Within HSE06@PBE, rhombohedral PbCdSSe(11-20) in R3m, #160 (6.1 Å thin film) is found to have a calculated smallest direct gap of 2.719 eV. A neutral O_i center in cubic cuprous oxide (Cu2O) in Pn-3m, #224 (24 atoms/cell) was studied in PBE, where its largest shift of a host atom equals 0.384 Å. Within PBE, a Br_Te center in tetragonal Mg3Cu2As2Te in P4/mmm, #123 (sublattice concentration 1/4) (remark: doubtful: it includes the strain energy of another functional's geometry) is found to have a substitution energy of -0.57 eV. Within PBEsol, cubic AlFe2Si(110) in Fm-3m, #225 (5.9 Å thin film) (remark: doubtful) is found to have a density of states within about 0.2 eV of the Fermi level of 1.435 states/eV per atom. A 2D slab of InGaSeTe was studied in SCAN (remark: doubtful), where its electron affinity equals 4.53 eV. N substituting for O (next to 3 Ga) in GaAlO3 in Cm (5.56% N) was studied in PBE (remark: doubtful), where its calculated gap between filled and empty levels equals 1.132 eV. The (100) surface of CaFe2PAs in I4mm (5.9 Å film) was studied in LDA (remark: doubtful), where its work function equals 4.20 eV. ScInSiGeO7 in P1 was studied in PBE, where its hole mass (harmonic mean over directions) equals 2.056 m_e. A Zn_Al center in alpha-rubidium tetrafluoroaluminate in P4/mbm, #127 (sublattice concentration 1/4) was studied in PBE, where its net spin moment of the cell equals 0.999 μB and its largest spin moment on one atom equals 0.224 μB. Within r2SCAN, tetragonal MgCdSe2(110) in I-42d, #122 (10.6 Å thin film) (remark: doubtful: it includes the strain energy of another functional's geometry) is found to have a surface energy of 0.46 J/m2. Within MACE-MPA-0 (machine-learned potential), cubic La3Mg in Pm-3m, #221 is found to have a volume of 34.0 Å³/atom. trigonal GaAlAs2(11-20) in P3m1, #156 (8.0 Å thin film) was studied in PBE+D4 (remark: doubtful: it includes the strain energy of another functional's geometry), where its surface energy equals 0.81 J/m2. Within SevenNet-0 (machine-learned potential), orthorhombic ditungsten carbide is found to have a volume of 12.7 Å³/atom. Within PBEsol, a B_Si center (next to 1 C) in trigonal Si3CGe2 in P3m1, #156 (sublattice concentration 1/12) is found to have a density of states within about 0.4 eV of the Fermi level of 0.144 states/eV per atom. Within PBE, tetragonal SrAg2Si2(100) in I4/mmm, #139 (4.4 Å thin film) (remark: doubtful) is found to have a density of states within about 0.2 eV of the Fermi level of 0.719 states/eV per atom. trigonal SnSi3 in P3m1, #156 was studied in PBE, where its volume equals 23.9 Å³/atom.